LiCrTi2O6 (R3, #146) was studied in r2SCAN, where its net moment equals 0.0 μB per atom.

Within r2SCAN, NaCdAs (Pnma, #62) is found to have a net moment of 0.0 μB per atom.

Rb3SrCo4O8 (P-4) was studied in r2SCAN+U, where its net moment equals 0.1 μB per atom.

Tl2CaO4 (Cmcm, #63) was studied in r2SCAN, where its net moment equals 0.0 μB per atom.

Rb2MnV2O6Cl2 (Cm, #8) was studied in r2SCAN+U, where its net moment equals 0.0 μB per atom.

alpha″-Fe8N was studied in r2SCAN, where its net moment equals 2.3 μB per atom. When it is measured, the saturation moment per atom is 2.49 μB (α″, at unit-cell volume 205.8 A3).

Within r2SCAN, K4Au3F13 (P4/m, #83) is found to have a net moment of 0.0 μB per atom.

Within r2SCAN, Li2MnGeO4 (Pc, #7) is found to have a net moment of 0.0 μB per atom.

Within r2SCAN+U, MgFeF6 (P2_1/c, #14) (remark: the magnetic order is undecided) is found to have a net moment of 0.0 μB per atom.

TlCu2VS4 (Ama2) was studied in r2SCAN+rVV10, where its net moment equals 0.0 μB per atom.

Within r2SCAN, SmTl9 (C2/m, #12) (remark: 4f moments left out) is found to have a net moment of 0.0 μB per atom.

Within r2SCAN+rVV10, Rb2PaTaSe6 (P6_3/mmc, #194) is found to have a net moment of 0.0 μB per atom.